Calculations on the gas-phase reaction TaCl(OH)4 → Ta(OH)4 + Cl with a collision-limit estimate on ωB97M-V//PBE0-D3(BJ) (remark: not checked against measurements) yield a log10 of an upper bound on the high-pressure rate constant in s⁻¹ (200 °C) of -29.9, a log10 of an upper bound on the high-pressure rate constant in s⁻¹ (300 °C) of -21.6 and a log10 of an upper bound on the high-pressure rate constant in s⁻¹ (400 °C) of -15.7.

With a collision-limit estimate on ωB97M-V//PBE0-D3(BJ), we obtain for the gas-phase reaction InCl2(NHtBu) → InCl2 + NHtBu (remark: not checked against measurements) a log10 of an upper bound on the high-pressure rate constant in s⁻¹ (200 °C) of -10.0, a log10 of an upper bound on the high-pressure rate constant in s⁻¹ (300 °C) of -4.8 and a log10 of an upper bound on the high-pressure rate constant in s⁻¹ (400 °C) of -1.1.

With a collision-limit estimate on ωB97M-V//PBE0-D3(BJ), we obtain for the gas-phase reaction MoCl5(SMe) → MoCl5 + SMe (remark: not checked against measurements; unsure, as CCSD(T) disagrees; spin-contaminated; the program warned about an electronic state; at the collision or kT/h limit) a log10 of an upper bound on the high-pressure rate constant in s⁻¹ (300 °C) of 13.1 and a log10 of an upper bound on the high-pressure rate constant in s⁻¹ (400 °C) of 13.1.

With a collision-limit estimate on r2SCAN-D4//PBE0-D3(BJ), we obtain for the gas-phase reaction IrCp(CO)(NMe3) → IrCp(NMe3) + CO (remark: not checked against measurements; a species has a lower, rearranged form) a log10 of an upper bound on the high-pressure rate constant in s⁻¹ (200 °C) of -14.2, a log10 of an upper bound on the high-pressure rate constant in s⁻¹ (300 °C) of -8.4 and a log10 of an upper bound on the high-pressure rate constant in s⁻¹ (400 °C) of -4.4.